| Compound | Space group | System | Functional | Remark | Result |
|---|---|---|---|---|---|
| HfTiO4 | P2/c | (11-1) surface | r2SCAN | with the H2O split | E_ads(H₂O) on a metal or metalloid ion -1.59 eV; ΔΔE_ads(H₂O − NH₃) at a metal/metalloid ion site -0.06 eV |
| Au₂Ca₆Si₉ | Fmmm, no. 69 | - | r2SCAN | - | formation energy per atom -0.60 eV atom⁻¹ |
| Ba2Ag5Ga3 | P-4m2 | - | r2SCAN | - | net magnetic moment μ 0.00 μB per atom |
| Nb₃LaO₉ | C2/m, no. 12 | (201) surface plane | PBEsol | - | specific surface energy 0.60 J/m² |